Simulation summary

* CoCd$_{2}$TeO$_{6}$ (space group No. 225), fixed CoPb$_{2}$TeO$_{6}$ cell: DFT (PBE) (remark: doubtful) density of states within about 0.2 eV of the Fermi level 0.663 states/eV per atom
* Mn$_{2}$PF (space group No. 166), fixed Ni$_{2}$PF cell: DFT-LDA density of states within about 0.2 eV of the Fermi level 1.110 states/eV per atom, mean Fermi velocity 1.803 10⁵ m/s, spin polarisation near the Fermi level -41.62 %, largest spin moment on one atom 2.337 μB